Computed values

crystal & symmetry & system & theory & remark & result \\
\hline
V3C2 & R-3c & - & MACE-MPA-0 (machine-learned potential) & without LO-TO splitting & ω$_{max}$(Γ) 615 cm⁻¹ \\
Ge$_{2}$V$_{2}$Y & No. 139 & - & PET-OMat-S (machine-learned potential) & - & V/N 17.5 Å^3/atom \\
Co$_{3}$Mn$_{2}$Ni$_{3}$Pt$_{3}$W & No. 2 & - & DFT-HSE06 & - & calculated E$_{gap}$ 0.00 eV \\
IrSc$_{4}$Zn$_{3}$ & No. 123 & - & vdW-DF-cx & - & density of states N(E) averaged over approximately E$_{F}$ ± 0.2 eV 0.691 states/eV per atom \\
Mn7Al2 & P-3m1 & - & DFT-r2SCAN & doubtful; without LO-TO splitting & ω$_{max}$(Γ) 341 cm⁻¹ \\
B$_{2}$CaTe$_{4}$ & No. 66 & - & DFT-PBEsol & without LO-TO splitting & ω$_{max}$(Γ) 637 cm⁻¹ \\
CaInO6I & P312 & - & PET-MAD-S 1.6 (machine-learned potential) & - & Hill-averaged shear modulus G$_{H}$ 46.49 GPa; Hill Young's modulus E$_{H}$ 120.3 GPa; C$_{11}$ 219.0 GPa; C$_{12}$ 111.0 GPa; C$_{13}$ 50.59 GPa; C$_{33}$ 104.9 GPa \\
Pb$_{3}$S$_{4}$Sn & No. 12 & ε$_{biax}$ = +1.5% in the (001) plane, all other strains zero & SevenNet-l3i5 (machine-learned potential) & without LO-TO splitting & ω$_{max}$(Γ) 227 cm⁻¹ \\
Pb$_{5}$Rh$_{4}$Sn$_{3}$ & No. 215 & [110] axis strained uniaxially by +1.2% & r²SCAN+rVV10+SOC & - & ΔE vs. the undeformed cell 0.139 meV atom⁻¹; tension-positive uniaxial stress 0.346 GPa \\
Ag$_{5}$Sn & No. 189 & -2% biaxial strain parallel to (0001) & r²SCAN+D3(BJ) & - & density of states N(E) averaged over approximately E$_{F}$ ± 0.2 eV 0.287 states/eV per atom; half-trace of the in-plane stress tensor (compression negative) -4.555 GPa \\
InCu2Sn4 & R-3m & - & DFT-r2SCAN & - & calculated E$_{gap}$ 0.00 eV \\
MoSSe$_{3}$Ti & No. 156 & - & r²SCAN+D3(BJ) & without LO-TO splitting & ω$_{max}$(Γ) 391 cm⁻¹ \\
Y3AsTe2 & P-3m1 & - & DFT-HSE06 & - & calculated E$_{gap}$ 0.00 eV \\
CdMgSc$_{8}$Zr$_{2}$ & No. 139 & -0.8% biaxial strain parallel to (110) & DFT-HSE06 & - & V/N 23.7 Å^3/atom \\
Al$_{3}$AsBP$_{3}$ & No. 25 & ε$_{biax}$ = +1.5% in the (001) plane, all other strains zero & DFT-PBEsol & doubtful & mean clamped-ion dielectric constant 9.852; direction-averaged n(0) 3.139 \\
KMg4Sb3 & R-3m & +3% biaxial strain in the (0001) plane & DFT-r2SCAN & - & softest optical mode frequency at q = 0 (negative if unstable) 49.54 cm⁻¹ \\
GeNiSn & No. 216 & - & optB88-vdW & - & density of states N(E) averaged over approximately E$_{F}$ ± 0.2 eV 0.416 states/eV per atom; Fermi-surface average of v$_{F}$ 7.948 10⁵ m/s; Hill-averaged shear modulus G$_{H}$ 23.48 GPa; Hill Young's modulus E$_{H}$ 64.81 GPa; C$_{11}$ 138.0 GPa; C$_{12}$ 65.94 GPa \\
CsNaMg2As2 & P4mm & - & DFT-PBEsol & doubtful & mean clamped-ion dielectric constant 7.936; lattice thermal conductivity (κ$_{xx}$ + κ$_{yy}$ + κ$_{zz}$)/3 at 300 K 1.719 W/(m K); 300 K lattice thermal conductivity (LTC) transverse to the c axis 2.289 W/(m K); c-axis component of the lattice thermal conductivity tensor at 300 K 0.578 W/(m K); direction-averaged lattice contribution to the thermal conductivity at 300 K with every element isotopically pure 1.737 W/(m K); direction-averaged n(0) 2.817 \\
F$_{3}$KLi$_{2}$ & No. 71 & - & DFT-PBEsol & without LO-TO splitting & ω$_{max}$(Γ) 471 cm⁻¹ \\
Ge6SSeTe4 & P3m1, trigonal & - & r²SCAN+rVV10 & - & formation enthalpy -0.08 eV atom⁻¹ \\
PbRaSeO6 & P312 & same cell size and shape as RaPbTeO6 & HISS & - & calculated E$_{gap}$ 3.07 eV \\
As$_{3}$B$_{4}$P & No. 215 & - & DFT-r2SCAN & - & electron effective mass m* 0.30 m_0 \\
AsB$_{2}$Na$_{6}$P$_{3}$ & No. 146 & - & DFT-PBEsol & - & bulk modulus B$_{0}$ 26 GPa \\
Pb$_{2}$SSe$_{2}$Sn$_{2}$Te & No. 47 & - & MACE-MPA-0 (machine-learned potential) & - & ω$_{max}$(Γ) of the simulation cell 160.2 cm⁻¹ \\